DFT results

Formula & Space group & Method & Result \\
\hline
AgNi$_2$Sc$_5$ & I4/mcm, No. 140 & r2SCAN & plasma frequency 1.92 eV; root mean square (RMS) electron velocity on the Fermi surface 1.84 ×10⁵ m/s; electrical resistivity times electron MFP 28.1 ×10⁻¹⁶ Ω m²; plasma frequency along the direction where it is lowest 1.83 eV; ħω_p (max) 2.08 eV; resistivity × MFP along the best axis 27.1 ×10⁻¹⁶ Ω m² \\
Cu$_4$Nb$_3$Si$_4$ & Immm, No. 71 & r2SCAN & plasma frequency 2.73 eV; root mean square (RMS) electron velocity on the Fermi surface 3.47 ×10⁵ m/s; electrical resistivity times electron MFP 24.2 ×10⁻¹⁶ Ω m²; plasma frequency along the direction where it is lowest 2.11 eV; ħω_p (max) 3.52 eV; resistivity × MFP along the best axis 15.0 ×10⁻¹⁶ Ω m² \\
Ru$_2$Si$_2$Zr & I4/mmm, No. 139 & r2SCAN & plasma frequency 5.15 eV; root mean square (RMS) electron velocity on the Fermi surface 7.05 ×10⁵ m/s; electrical resistivity times electron MFP 13.3 ×10⁻¹⁶ Ω m²; plasma frequency along the direction where it is lowest 4.52 eV; ħω_p (max) 6.23 eV; resistivity × MFP along the best axis 9.88 ×10⁻¹⁶ Ω m² \\
Cu$_2$In$_3$NiScZr$_2$ & Amm2, No. 38 & r2SCAN & plasma frequency 2.30 eV; root mean square (RMS) electron velocity on the Fermi surface 2.78 ×10⁵ m/s; electrical resistivity times electron MFP 28.6 ×10⁻¹⁶ Ω m²; plasma frequency along the direction where it is lowest 1.33 eV; ħω_p (max) 3.36 eV; resistivity × MFP along the best axis 14.1 ×10⁻¹⁶ Ω m² \\
TaP2 & C2/m & r2SCAN & plasma frequency 1.21 eV; root mean square (RMS) electron velocity on the Fermi surface 4.34 ×10⁵ m/s; electrical resistivity times electron MFP 164 ×10⁻¹⁶ Ω m²; plasma frequency along the direction where it is lowest 0.90 eV; ħω_p (max) 1.52 eV; resistivity × MFP along the best axis 120 ×10⁻¹⁶ Ω m² \\
Sc$_2$SiZn & P2$_1$/m, No. 11 & r2SCAN & plasma frequency 3.25 eV; root mean square (RMS) electron velocity on the Fermi surface 3.26 ×10⁵ m/s; electrical resistivity times electron MFP 16.1 ×10⁻¹⁶ Ω m²; plasma frequency along the direction where it is lowest 2.75 eV; ħω_p (max) 3.68 eV; resistivity × MFP along the best axis 12.6 ×10⁻¹⁶ Ω m² \\
GeNbRu & P$\bar{6}$2m, No. 189 & r2SCAN & plasma frequency 2.79 eV; root mean square (RMS) electron velocity on the Fermi surface 2.44 ×10⁵ m/s; electrical resistivity times electron MFP 16.6 ×10⁻¹⁶ Ω m²; plasma frequency along the direction where it is lowest 1.98 eV; ħω_p (max) 3.95 eV; resistivity × MFP along the best axis 8.76 ×10⁻¹⁶ Ω m² \\
Ge$_4$LaPd$_4$Sr$_2$ & Immm, No. 71 & r2SCAN & plasma frequency 3.72 eV; root mean square (RMS) electron velocity on the Fermi surface 5.01 ×10⁵ m/s; electrical resistivity times electron MFP 18.7 ×10⁻¹⁶ Ω m²; plasma frequency along the direction where it is lowest 2.19 eV; ħω_p (max) 4.35 eV; resistivity × MFP along the best axis 13.5 ×10⁻¹⁶ Ω m² \\
GaIn$_6$Mg$_{12}$ & R$\bar{3}$, No. 148 & r2SCAN & plasma frequency 4.71 eV; root mean square (RMS) electron velocity on the Fermi surface 7.10 ×10⁵ m/s; electrical resistivity times electron MFP 16.7 ×10⁻¹⁶ Ω m²; plasma frequency along the direction where it is lowest 4.32 eV; ħω_p (max) 4.89 eV; resistivity × MFP along the best axis 15.5 ×10⁻¹⁶ Ω m² \\
VRh2Ir & Ama2 & r2SCAN & plasma frequency 4.85 eV; root mean square (RMS) electron velocity on the Fermi surface 5.06 ×10⁵ m/s; electrical resistivity times electron MFP 11.0 ×10⁻¹⁶ Ω m²; plasma frequency along the direction where it is lowest 4.80 eV; ħω_p (max) 4.89 eV; resistivity × MFP along the best axis 10.0 ×10⁻¹⁶ Ω m² \\
Au$_4$SbY & F$\bar{4}$3m, No. 216 & r2SCAN & plasma frequency 1.25 eV; root mean square (RMS) electron velocity on the Fermi surface 3.07 ×10⁵ m/s; electrical resistivity times electron MFP 99.5 ×10⁻¹⁶ Ω m² \\
Ga$_2$Nb$_2$Sc & P4/mbm, No. 127 & r2SCAN & plasma frequency 3.37 eV; root mean square (RMS) electron velocity on the Fermi surface 3.45 ×10⁵ m/s; electrical resistivity times electron MFP 16.0 ×10⁻¹⁶ Ω m²; plasma frequency along the direction where it is lowest 2.61 eV; ħω_p (max) 4.53 eV; resistivity × MFP along the best axis 9.23 ×10⁻¹⁶ Ω m² \\
Mn3Al4 & C2/m & r2SCAN & plasma frequency 3.12 eV; root mean square (RMS) electron velocity on the Fermi surface 3.20 ×10⁵ m/s; electrical resistivity times electron MFP 18.1 ×10⁻¹⁶ Ω m²; plasma frequency along the direction where it is lowest 2.19 eV; ħω_p (max) 3.89 eV; resistivity × MFP along the best axis 12.3 ×10⁻¹⁶ Ω m² \\
Ag2Au3Zn3 & Immm & r2SCAN & plasma frequency 8.10 eV; root mean square (RMS) electron velocity on the Fermi surface 12.4 ×10⁵ m/s; electrical resistivity times electron MFP 9.60 ×10⁻¹⁶ Ω m²; plasma frequency along the direction where it is lowest 7.64 eV; ħω_p (max) 8.51 eV; resistivity × MFP along the best axis 9.22 ×10⁻¹⁶ Ω m² \\
AmEuO$_6$TiZr & F$\bar{4}$3m, No. 216 & r²SCAN+U & plasma frequency 0.52 eV; root mean square (RMS) electron velocity on the Fermi surface 1.26 ×10⁵ m/s; electrical resistivity times electron MFP 306 ×10⁻¹⁶ Ω m²; degree of spin polarization of the current 100 % \\
Al$_2$AuCo & P4/mmm, No. 123 & r2SCAN & plasma frequency 5.71 eV; root mean square (RMS) electron velocity on the Fermi surface 9.93 ×10⁵ m/s; electrical resistivity times electron MFP 15.4 ×10⁻¹⁶ Ω m²; plasma frequency along the direction where it is lowest 3.48 eV; ħω_p (max) 6.54 eV; resistivity × MFP along the best axis 12.0 ×10⁻¹⁶ Ω m² \\
P$_2$Sc$_3$Te & P$\bar{3}$m1, No. 164 & r2SCAN & plasma frequency 3.31 eV; root mean square (RMS) electron velocity on the Fermi surface 5.92 ×10⁵ m/s; electrical resistivity times electron MFP 26.9 ×10⁻¹⁶ Ω m²; plasma frequency along the direction where it is lowest 1.46 eV; ħω_p (max) 3.92 eV; resistivity × MFP along the best axis 19.3 ×10⁻¹⁶ Ω m² \\
IrMg$_2$Sn$_2$ & C2/m, No. 12 & r2SCAN & plasma frequency 4.48 eV; root mean square (RMS) electron velocity on the Fermi surface 6.75 ×10⁵ m/s; electrical resistivity times electron MFP 17.8 ×10⁻¹⁶ Ω m²; plasma frequency along the direction where it is lowest 3.32 eV; ħω_p (max) 5.30 eV; resistivity × MFP along the best axis 13.3 ×10⁻¹⁶ Ω m² \\
BaCu$_2$Sb$_2$Sr & P$\bar{3}$m1, No. 164 & r²SCAN+rVV10 & plasma frequency 0.64 eV; root mean square (RMS) electron velocity on the Fermi surface 2.68 ×10⁵ m/s; electrical resistivity times electron MFP 400 ×10⁻¹⁶ Ω m²; plasma frequency along the direction where it is lowest 0.30 eV; ħω_p (max) 0.76 eV; resistivity × MFP along the best axis 290 ×10⁻¹⁶ Ω m² \\
LaYZr$_2$ & P4mm, No. 99 & r2SCAN & plasma frequency 2.97 eV; root mean square (RMS) electron velocity on the Fermi surface 3.09 ×10⁵ m/s; electrical resistivity times electron MFP 18.7 ×10⁻¹⁶ Ω m²; plasma frequency along the direction where it is lowest 2.66 eV; ħω_p (max) 3.52 eV; resistivity × MFP along the best axis 14.5 ×10⁻¹⁶ Ω m² \\
ZrNi2In5 & I4/mmm & r2SCAN & plasma frequency 4.06 eV; root mean square (RMS) electron velocity on the Fermi surface 5.40 ×10⁵ m/s; electrical resistivity times electron MFP 17.5 ×10⁻¹⁶ Ω m²; plasma frequency along the direction where it is lowest 3.11 eV; ħω_p (max) 4.46 eV; resistivity × MFP along the best axis 14.7 ×10⁻¹⁶ Ω m² \\
Ca5PtGa2 & I4/mcm & r2SCAN & plasma frequency 2.43 eV; root mean square (RMS) electron velocity on the Fermi surface 3.12 ×10⁵ m/s; electrical resistivity times electron MFP 27.8 ×10⁻¹⁶ Ω m²; plasma frequency along the direction where it is lowest 2.11 eV; ħω_p (max) 2.57 eV; resistivity × MFP along the best axis 25.0 ×10⁻¹⁶ Ω m² \\
Ta$_2$W & I4/mmm, No. 139 & r2SCAN & plasma frequency 6.96 eV; root mean square (RMS) electron velocity on the Fermi surface 5.96 ×10⁵ m/s; electrical resistivity times electron MFP 6.43 ×10⁻¹⁶ Ω m²; plasma frequency along the direction where it is lowest 5.74 eV; ħω_p (max) 7.50 eV; resistivity × MFP along the best axis 5.48 ×10⁻¹⁶ Ω m² \\
Ba$_2$GaPd$_2$ & Immm, No. 71 & r2SCAN & plasma frequency 3.17 eV; root mean square (RMS) electron velocity on the Fermi surface 4.10 ×10⁵ m/s; electrical resistivity times electron MFP 23.3 ×10⁻¹⁶ Ω m²; plasma frequency along the direction where it is lowest 1.78 eV; ħω_p (max) 4.18 eV; resistivity × MFP along the best axis 15.6 ×10⁻¹⁶ Ω m² \\